Compound, Case, Method, "d_TS(Ir-C), breaking bond [angstrom]", TS imaginary mode frequency with a frozen slab (absolute value) [cm-1], "q_ads(TS), net Bader charge [e]", ΔZPE‡ (forward) [eV]
Ir(cyclo[C(CH2)CHCHCHCH])(cod)* dissociation on Ir(111) (yielding Ir(cod)* + cyclo[C(CH2)CHCHCHCH]*), "cod: 1,5-cyclooctadiene", rev-vdW-DF2, 2.54, 237, 0.06, -0.07